{"compound": "bimolecular oxidative-addition reaction between RhH(CO)3(g) and H2(g) producing RhH3(CO)3(g)", "method": "PW6B95-D3(BJ)//ωB97X-D3(BJ)", "remark": "the same calculation in ωB97M-V missed its lab check on activation energies; a lower saddle may exist", "enthalpy of the singlet transition state for step 2 of 2 relative to the separated reactants at 298 K [kJ/mol]": 20.7}
{"compound": "the gas-phase ligand exchange TiCpCl3 + AlH3 → TiHCpCl2 + AlH2Cl", "method": "CCSD(T)//ωB97X-D3(BJ)", "remark": "not checked against measurements; its basis overbinds saddles with such heavy atoms, so the barrier is probably too low", "enthalpy of the singlet transition state for step 2 of 2 relative to the separated reactants at 298 K [kJ/mol]": -74.3}